Computed values

## PoTeSe4 (space group P2/m)
r²SCAN+D3(BJ) results
shortest distance from Po to its first shell of neighbours: 2.874 Å
longest distance from Po to its first shell of neighbours: 2.884 Å